Computed values

B2NAs (No. 12), -1% equibiaxial strain in (001)
functional: rVV10
density of states within about 0.2 eV of the Fermi level: 0.135 states/eV per atom
energy relative to the unstrained cell: 2.138 meV/atom
mean in-plane stress, positive in tension: -2.727 GPa

Ta2Mo (P-3m1)
functional: PBEsol
density of states within about 0.2 eV of the Fermi level: 0.941 states/eV per atom
mean Fermi velocity: 4.599 10⁵ m/s

Pd4SiGe3 (No. 6), under an applied pressure of 5 GPa
functional: r2SCAN
density of states within about 0.2 eV of the Fermi level: 0.231 states/eV per atom

Ga3BP3Sb (No. 156)
functional: PBEsol
density of states within about 0.2 eV of the Fermi level: 0.162 states/eV per atom

BiCu (No. 194), +3.6% uniaxial deformation along [1-100]
functional: r2SCAN
density of states within about 0.2 eV of the Fermi level: 0.401 states/eV per atom
mean Fermi velocity: 8.641 10⁵ m/s
energy relative to the unstrained cell: 5.880 meV/atom
uniaxial stress, positive in tension: 2.595 GPa

TaS2, sheet, in-plane ε_xx = ε_yy = -0.8%
functional: PBEsol
density of states within about 0.2 eV of the Fermi level: 0.722 states/eV per atom
energy relative to the unstrained cell: 2.002 meV/atom
mean in-plane stress, positive in tension: -1.365 N/m

Mn2AlAs3 (P-6m2)
functional: PBEsol
density of states within about 0.2 eV of the Fermi level: 0.665 states/eV per atom
largest spin moment on one atom: 2.879 μB

CrMoN2 (P3m1), +1.5% shear strain between [11-20] and [0001]
functional: PBE
remark: doubtful
density of states within about 0.2 eV of the Fermi level: 0.578 states/eV per atom
energy relative to the unstrained cell: 1.319 meV/atom
shear stress: 3.062 GPa